Simulation summary

| Crystal | Symmetry | Functional | Heat of formation [eV atom⁻¹] |
|---|---|---|---|
| PdSrO3 | Pnma | r2SCAN | -1.59 |